Calculated properties

Within PBE, Cd3ZnTeSe3 (space group R3m, No. 160) is found to have an electron effective mass of 0.05 m₀.